Computed values

Task: estimate the SevenNet-0 (machine-learned potential) result for Y2ZnSi (space group P4/mmm).
Answer: G_H 18.11 GPa, VRH-averaged elastic modulus E 49.96 GPa, elastic stiffness constant C11 91.96 GPa, elastic stiffness constant C12 50.56 GPa, elastic stiffness constant C13 62.89 GPa and elastic stiffness constant C33 84.26 GPa

Task: estimate the PET-MAD-S 1.6 (machine-learned potential) result for CZGeS (space group Ama2).
Answer: G_H 32.63 GPa, VRH-averaged elastic modulus E 85.54 GPa, highest Gamma-point phonon wavenumber of the calculated cell 374.1 1/cm, ΔE vs. I-42m order 4.328 meV/atom, ν (Hill average) 0.311 and longitudinal sound speed in the polycrystalline material 5.197 km s⁻¹

Task: estimate the DFT (PBEsol) result for Mg3PN3 (space group P63/mmc) (keeping the Mg3BN3 lattice).
Answer: G_H 42.05 GPa, VRH-averaged elastic modulus E 113.1 GPa, elastic stiffness constant C11 143.3 GPa, elastic stiffness constant C12 108.6 GPa, elastic stiffness constant C13 95.07 GPa and elastic stiffness constant C33 227.9 GPa

Task: estimate the r²SCAN+D3(BJ) result for SiSSe (space group Pmm2).
Answer: G_H 18.07 GPa, VRH-averaged elastic modulus E 45.81 GPa and ν (Hill average) 0.268

Task: estimate the PET-OMat-S (machine-learned potential) result for MgMn3Hg2Te6 (space group C2).
Answer: G_H 12.30 GPa, VRH-averaged elastic modulus E 33.09 GPa, ν (Hill average) 0.345, longitudinal sound speed in the polycrystalline material 3.063 km s⁻¹, transverse acoustic velocity v_T in polycrystalline form 1.489 km s⁻¹ and Debye characteristic temperature from elastic data 154.0 K

Q: What does SevenNet-0 (machine-learned potential) give for MnNi2 (space group Cm)?
A: The G_H is 45.01 GPa, the VRH-averaged elastic modulus E is 122.8 GPa, the ν (Hill average) is 0.364, the longitudinal sound speed in the polycrystalline material is 5.054 km s⁻¹, the transverse acoustic velocity v_T in polycrystalline form is 2.335 km s⁻¹ and the Debye characteristic temperature from elastic data is 346.4 K.

Q: What does PET-OMat-S (machine-learned potential) give for CaIrPd (space group Imma)?
A: The G_H is 57.15 GPa, the VRH-averaged elastic modulus E is 149.0 GPa, the ν (Hill average) is 0.303, the longitudinal sound speed in the polycrystalline material is 4.481 km s⁻¹, the transverse acoustic velocity v_T in polycrystalline form is 2.381 km s⁻¹ and the Debye characteristic temperature from elastic data is 299.0 K.

Task: estimate the SevenNet-l3i5 (machine-learned potential) result for LiAg6Al (space group P4/mmm).
Answer: G_H 21.77 GPa, VRH-averaged elastic modulus E 60.03 GPa, elastic stiffness constant C11 122.8 GPa, elastic stiffness constant C12 56.86 GPa, elastic stiffness constant C13 70.15 GPa and elastic stiffness constant C33 102.9 GPa

Task: estimate the DFT (PBEsol) result for ScAgTe2 (space group P3m1).
Answer: G_H 14.59 GPa, VRH-averaged elastic modulus E 40.23 GPa, elastic stiffness constant C11 74.41 GPa, elastic stiffness constant C12 40.10 GPa and elastic stiffness constant C13 46.90 GPa

Q: What does PET-OMat-S (machine-learned potential) give for WRu2Al6 (space group Fmmm)?
A: The G_H is 71.67 GPa, the VRH-averaged elastic modulus E is 186.0 GPa, the ν (Hill average) is 0.298, the longitudinal sound speed in the polycrystalline material is 5.989 km s⁻¹, the transverse acoustic velocity v_T in polycrystalline form is 3.214 km s⁻¹ and the Debye characteristic temperature from elastic data is 437.5 K.

Q: What does PET-OMat-S (machine-learned potential) give for CuMn2GeO6 (space group R3)?
A: The G_H is 34.35 GPa, the VRH-averaged elastic modulus E is 95.73 GPa, the elastic stiffness constant C11 is 258.4 GPa, the elastic stiffness constant C12 is 138.9 GPa, the elastic stiffness constant C13 is 89.32 GPa and the elastic stiffness constant C33 is 216.0 GPa.

Q: What does PET-OMat-S (machine-learned potential) give for TaMoCo4 (space group P-3m1)?
A: The G_H is 104.0 GPa, the VRH-averaged elastic modulus E is 267.8 GPa, the elastic stiffness constant C11 is 376.9 GPa, the elastic stiffness constant C12 is 131.4 GPa, the elastic stiffness constant C13 is 132.9 GPa and the elastic stiffness constant C33 is 339.5 GPa.